HSE06 run on Li3BiF6 (Fm-3m, cubic) finished: calculated band gap = 5.73 eV
HSE06 run on NaI (F-43m) finished: calculated band gap = 4.86 eV [measured: NaI (Fm-3m): band gap = 5.9 eV (300 K, Tl-activated scintillator)]
PBE run on TiIrBe (P-62m, hexagonal) finished: calculated band gap = 0.00 eV
HSE06 run on SrBi2O(BO3)2 (P63, hexagonal) finished: calculated band gap = 4.08 eV